Simulation summary

Compound  Symmetry  Case  Method  Result
RbMgBi  No. 129  (100) surface, 12.4 Å thick film  DFT-PBEsol  surface energy γ 0.40 J m⁻²
TiAl2  I4/mmm  Pb substituting for Al, 1 in 18  TM  DOS near EF (about ±0.4 eV) 0.609 states/eV per atom